DFT results

Q: What does r2SCAN+U give for triclinic Ni<sub>2</sub>Mn<sub>3</sub>FeP<sub>6</sub>O<sub>24</sub> (space group P1, no. 1)?
A: The elastic constant (C24) is -12.2 GPa, the elastic constant (C25) is 7.9 GPa, the elastic constant (C26) is -25.0 GPa, the elastic constant (C34) is -13.1 GPa, the elastic constant (C35) is -14.0 GPa and the elastic constant (C36) is -8.4 GPa.

Q: What does r2SCAN give for orthorhombic Ni<sub>2</sub>TaB<sub>4</sub> (space group Immm, no. 71)?
A: The elastic constant (C11) is 587 GPa, the elastic constant (C12) is 157 GPa, the elastic constant (C13) is 140 GPa, the elastic constant (C22) is 495 GPa, the elastic constant (C23) is 149 GPa and the elastic constant (C33) is 598 GPa.

Task: estimate the r2SCAN+rVV10 result for Pt3TeS8 (space group R-3m).
Answer: elastic constant (C11) 135 GPa, elastic constant (C12) 43.2 GPa, elastic constant (C13) 15.2 GPa, elastic constant (C33) 33.1 GPa, elastic constant (C44) 8.1 GPa and elastic constant (C14) 2.5 GPa

Task: estimate the r2SCAN result for Fe2Co5Ir (space group I4/mmm).
Answer: elastic constant (C11) 380 GPa, elastic constant (C12) 72.6 GPa, elastic constant (C13) 192 GPa, elastic constant (C33) 282 GPa, elastic constant (C44) 166 GPa and elastic constant (C66) 64.9 GPa

Q: What does r2SCAN+rVV10 give for monoclinic C<sub>6</sub>H<sub>18</sub>Cl<sub>4</sub>N<sub>2</sub>Pt (space group P2<sub>1</sub>/c, no. 14)?
A: The elastic constant (C11) is 29.6 GPa, the elastic constant (C12) is 5.9 GPa, the elastic constant (C13) is 8.1 GPa, the elastic constant (C22) is 18.0 GPa, the elastic constant (C23) is 9.7 GPa and the elastic constant (C33) is 21.0 GPa.

Task: estimate the r2SCAN result for orthorhombic In<sub>2</sub>La<sub>3</sub>Sr (space group Pmm2, no. 25).
Answer: elastic constant (C44) 19.8 GPa, elastic constant (C55) 18.1 GPa and elastic constant (C66) 23.5 GPa

Task: estimate the r2SCAN result for tetragonal PdRhLa<sub>2</sub>As<sub>2</sub>O<sub>2</sub> (space group P-4m2, no. 115).
Answer: elastic constant (C11) 176 GPa, elastic constant (C12) 63.0 GPa, elastic constant (C13) 69.6 GPa, elastic constant (C33) 107 GPa, elastic constant (C44) 38.7 GPa and elastic constant (C66) 43.9 GPa

Task: estimate the r2SCAN result for Hf7TiO16 (space group P-1).
Answer: elastic constant (C11) 373 GPa, elastic constant (C12) 168 GPa, elastic constant (C13) 149 GPa, elastic constant (C22) 360 GPa, elastic constant (C23) 148 GPa and elastic constant (C33) 256 GPa